When SiGe in P3m1 is calculated with PET-OMat-S (machine-learned potential), the elastic stiffness constant C44 is 47.35 GPa, the Poisson's ratio (Voigt–Reuss–Hill average) is 0.206, the empirical Vickers hardness estimate is 8.020 GPa, the isotropic aggregate V_P is 6.138 km/s, the S-wave velocity of the polycrystalline material is 3.734 km/s and the θ_D from the mean sound velocity is 438.6 K.

We ran MACE-MPA-0 (machine-learned potential) on Ta6TiV3Ag2 in I4mm, #107 (remark: doubtful: it relaxed to a cell whose proportions differ from the given one's by over 8%) and found that its elastic stiffness constant C44 is 47.82 GPa, its Poisson's ratio (Voigt–Reuss–Hill average) is 0.394, its isotropic aggregate V_P is 3.850 km/s, its S-wave velocity of the polycrystalline material is 1.612 km/s and its θ_D from the mean sound velocity is 211.1 K.